Computed values

Pd2CaAs2 (#139), (100) surface plane, slab thickness = 6.4 Å
functional: DFT-r2SCAN
remark: doubtful
vacuum work function: 4.00 eV

WMoSe2Te2 (Pmn21), sheet, 2 layers
functional: DFT-PBEsol
remark: doubtful
vacuum work function: 4.47 eV

PdPb2 (I4/mcm), (101) surface, 11.1 Å film
functional: DFT-PBEsol
vacuum work function: 4.07 eV

Al3Nb, (100) slab, roughly 8 angstroms thick
functional: rSCAN
vacuum work function: 4.46 eV

Bi2Sb2S3Te3, magnesium on the bismuth site in a sheet, 1 in every 4 substituted
functional: DFT (LDA)
remark: doubtful
vacuum work function: 5.52 eV

Ag, (111) film, about 12 Å thick
functional: revPBE
vacuum work function: 4.35 eV

marcasite LiO2, (001) surface plane, slab thickness = 6.6 Å
functional: DFT-PBEsol
vacuum work function: 4.83 eV

WTi (#11), (001) surface plane, slab thickness = 10.3 Å
functional: DFT-PBE
vacuum work function: 2.76 eV

Al3InAs4 (#139), (100) surface plane, slab thickness = 13.4 Å
functional: DFT (LDA)
vacuum work function: 4.70 eV

L12 Pt3Mn, (111) surface plane, slab thickness = 4.4 Å
functional: DFT-PBE
vacuum work function: 5.12 eV

Zn, (0001) slab, roughly 7 Å in thickness, outermost Zn sites occupied by Hg
functional: MS2
vacuum work function: 3.72 eV

rutile-type IrO2, (100) surface plane, slab thickness = 6.8 Å
functional: r2SCAN+rVV10
vacuum work function: 6.45 eV